DFT results

CN adsorbed on the C-terminated 3C-SiC(111) surface at a strain of −1% was studied in VASP (PBE), where its grafting energy equals 1.01 eV per site, its ionisation potential equals 11.2 eV and its electron affinity equals 9.88 eV.
Within DFT (PBEsol), an equimolar mixed monolayer of CH₃, Cl and SiH₃ on −1%-strained Si(111) is found to have a grafting energy of -0.123 eV per site.
the 1:1:1 Br/Cl/NC-terminated Si(111) surface was studied in DFT (PBEsol), where its grafting energy equals -0.530 eV per site.